First-principles data

| Crystal | System | Method | Remark | E_b per interface [meV Å⁻²] |
|---|---|---|---|---|
| a 4-layer stack of GaS in AbbA CaaC AbbA BccB stacking | sites lettered from the bottom, anions in capitals | DFT (LDA) | not checked against measurements; the LDA lacks long-range dispersion | 8.46 |
| a 5-layer stack of MoS2 in AbA CaC AbA CaC AcA stacking | sites lettered from the bottom, anions in capitals | rev-vdW-DF2 | not checked against measurements; this method probably binds layers somewhat too strongly | 22.68 |